Calculated properties

Q: What does HSE06 on r2SCAN geometries give for a Ga atom (bonded to 4 O; 3.37 Å from the defect) at an O vacancy (charge 0; the missing O was bonded to 3 Ga; nearest metals Ga at 1.5 Å, Ga at 1.7 Å, Ga at 2.4 Å, Ga at 3.1 Å and Ga at 3.4 Å) in amorphous gallium-zinc oxide (5:1 Ga:Zn) (remark: such values missed their lab check; a learned potential made the glass)?
A: The ⁷¹Ga quadrupolar coupling constant C_Q is -14.9 MHz.